{"compound": "clean (010) face of orthorhombic NiSi (Pnma, shortest axis b)", "system": "surface Ni atom (bonded to 4 Si, and to Cl of the adsorbate; 0.2 Å above the adsorbate-free surface's top heavy atom; one of 2 alike) beside reacted MoOCl4 (split into Cl3MoO (on Ni and Si) and Cl (on Si)), surface concentration Γ = 0.89 nm⁻²", "method": "r²SCAN on r²SCAN+rVV10 geometries", "remark": "the thin slab distorts; the surface is metastable, as it has a lower form; other products may be lower", "ground-state Bader charge of Ni [e]": -0.29, "Bader charge of Ni with the core hole (hole charge included) [e]": 0.06}
{"compound": "bare NiAl(110)", "system": "surface Ni atom (bonded to 6 Al and 4 Ni, and to 2 C of the adsorbate; 0.1 Å above the adsorbate-free surface's top heavy atom) beside intact adsorbed C2H4, coverage 1.08 per nm²", "method": "r²SCAN on r²SCAN+rVV10 geometries", "ground-state Bader charge of Ni [e]": -1.06, "Bader charge of Ni with the core hole (hole charge included) [e]": -0.42}